LAK on r2SCAN geometries predicts that a Ga atom (bonded to 4 O; to 5 O without the defect; 2.20 Å from the defect) at an O vacancy holding one H (charge -1; as H on metal; the missing O was bonded to 3 Ga; nearest metals Ga at 2.0 Å, Ga at 2.2 Å, Ga at 2.2 Å, Ga at 3.4 Å and In at 3.5 Å) in amorphous ternary oxide containing indium and gallium in a mole ratio of 1 to 5 (remark: such values missed their lab check; a learned potential made the glass; it may ionize in a larger cell; metals trap two of the electrons, and in HSE06 such forms are almost never as stable as charge +1; the sign means little, as η is near 1) has a quadrupole interaction constant C_Q of the ⁷¹Ga nucleus of 21.9 MHz.